Calculated properties

HgCd5S5Se (P3m1, No. 156), pressurized to 0.5 GPa / r²SCAN / computed bandgap 0.84 eV
yavapaiite-type SnBaP2O8 / r²SCAN / computed bandgap 4.80 eV [experiment: optical gap 3.65 eV (UV absorption edge, UV-Vis absorption)]
TiZrPb2O6 (P4mm, No. 99) / r2SCAN+rVV10 / computed bandgap 2.07 eV
MoTiZr2N4 (I-4m2, No. 119), ε_biax = -2% in the (001) plane / LDA / computed bandgap 0.00 eV
AlCu3 (P-3m1, No. 164) / r²SCAN / computed bandgap 0.00 eV
In4ZnMgO8 (F-43m, No. 216), pressurized to 3 GPa / HSE06@PBE / computed bandgap 3.08 eV
ZrHf2O6 (Immm, No. 71), pressurized to 6 GPa / HSE06@PBE / computed bandgap 5.56 eV
FeSrO2 (P4/mmm, No. 123), spin polarisation off / HSE / computed bandgap 0.00 eV
HfSi3O8 (C2/m, No. 12), same cell size and shape as GeSi3O8 / GGA-PBE / computed bandgap 3.65 eV
Al3RhRu4Ti2 (P4mm, No. 99), -2.25% biaxial strain parallel to (110), zero out-of-plane strain / GGA-PBEsol / computed bandgap 0.00 eV
W4S3Se5 (P3m1), +2% biaxial strain in the (0001) plane, other dimensions held / GFN1-xTB (tight binding) / computed bandgap 0.89 eV
B2NP (P-3m1, No. 164) / GFN1-xTB (tight binding) / computed bandgap 0.00 eV